Q: What does RPBE//rev-vdW-DF2 give for the decomposition of surface-bound BHF2 to surface-bound BHF and fluorine adatom on Mo(110) (remark: not checked against measurements)?
A: The ΔE of reaction with adsorbates at infinite separation is -0.28 eV.

Task: estimate the rev-vdW-DF2//r2SCAN+rVV10 result for the reaction [C2H5O]* + HfI4 → I* + [C2H5O]HfI3 at a full inhibitor layer of ethanol (bound by EtOH → C2H5O* + ½ H2; 5.7 per nm²), less one molecule per cell, on clean Ru(0001) (supercell area of 1.57 nm²) (remark: not checked against measurements).
Answer: reaction energy before product desorption, relative to the separated reactants -2.33 eV

Q: What does RPBE//r2SCAN+rVV10 give for the reaction H* + H* → H2(g) (recombinative desorption) at two top atoms that surface each other across a trough (Ga-H and N-H) on otherwise adsorbate-free GaN(10-10) surface (surface supercell of 1.32 nm²) (remark: not checked against measurements)?
A: The reaction energy ΔE_r to the isolated products is 1.12 eV, the reaction energy with products still adsorbed is 1.16 eV and the energy needed to release the adsorbed product into the gas phase is -0.04 eV.

Task: estimate the optB88-vdW//rev-vdW-DF2 result for the reaction Ir(acac)* + O* → Ir* + CH3C(O)2CHC(CH3)O* on Ir(111) (acac: acetylacetonate) (remark: this method puts whole depositions too far uphill).
Answer: ΔE of reaction with adsorbates at infinite separation 0.67 eV

Q: What does optB88-vdW//rev-vdW-DF2 give for the decomposition of surface-bound NH2NH to surface-bound NHNH and hydrogen adatom on Rh(111) (remark: not checked against measurements)?
A: The ΔE of reaction with adsorbates at infinite separation is 0.30 eV.

Q: What does r2SCAN+rVV10//rev-vdW-DF2 give for the reaction Al(CH3)3* + CuCl* → Al(CH3)3Cl* + Cu* on Cu(111) (remark: this method puts whole depositions too far uphill)?
A: The ΔE of reaction with adsorbates at infinite separation is 0.37 eV.

Task: estimate the ωB97M-V//r2SCAN+rVV10 result for the reaction [C4H9O3P]H* + HfCl4 → [C4H9O3P]HfCl3* + HCl at a full inhibitor layer of butylphosphonic acid (bound by BuPO3H2 + OH* → PC4H10O3* + H2O; 3.4 per nm²) on amorphous SiO2 surface bearing 4.1 OH groups per nm² (supercell area of 1.45 nm²) (remark: not checked against measurements; a chelated product may be lower; one patch of a glass that a learned potential made; the separated products may be too high; the slab has a lower form).
Answer: energy of the separated products relative to the separated reactants -1.07 eV

Q: What does rev-vdW-DF2 give for CH2OH* → CH2* + OH* on Al-terminated Al3Ta(110) (remark: not checked against measurements)?
A: The ΔE of reaction with adsorbates at infinite separation is -1.38 eV.

Task: estimate the optB88-vdW//rev-vdW-DF2 result for the reaction Mo(NH3)F4* → Mo(NH2)F4* + H* on Mo/N-terminated β-Mo2N(001) (remark: this method puts whole depositions too far uphill).
Answer: ΔE of reaction with adsorbates at infinite separation -0.38 eV

Task: estimate the optB88-vdW//rev-vdW-DF2 result for the reaction C2H2* → CHC* + H* on Si-terminated NiSi2(111) (remark: not checked against measurements).
Answer: ΔE of reaction with adsorbates at infinite separation 0.81 eV

Task: estimate the r2SCAN on r2SCAN+rVV10 geometries result for the reaction Si-H + H2O → Si-OH + H2 of one molecule with one Si-H bond in amorphous hydrogenated silicon carbonitride (a-SiCN:H) containing 39 at.% hydrogen (Si36N22C28H54 model) (cleavage of one 1.49 Å bond chosen for a low-lying transition state, between an attacked Si bonded to 1 H, 2 N and 1 C and a leaving H bonded to 1 Si) (remark: the same calculation in r2SCAN+rVV10 missed its lab check on reaction energies; the glass is a bond-switching model).
Answer: reaction energy (relative to the gas-phase molecule and pristine glass, by-product in the gas phase, negative if exothermic) -1.08 eV

Task: estimate the optB88-vdW//r2SCAN+rVV10 result for the reaction O-H* + Hf(NMe2)4 → O-Hf(NMe2)3* + HNMe2 (Hf(NMe2)4 = tetrakis(dimethylamido)hafnium) at a full inhibitor layer of acetylacetone (enol) (bound by Hacac + OH* → C5H7O2* + H2O; 3.6 per nm²), less one molecule per cell, on amorphous Al2O3 with 7.2 OH per nm² (1.11 nm² cell) (remark: not checked against measurements; one patch of a glass that a learned potential made; the separated products may be too high; the slab has a lower form).
Answer: energy of the separated products relative to the separated reactants -0.54 eV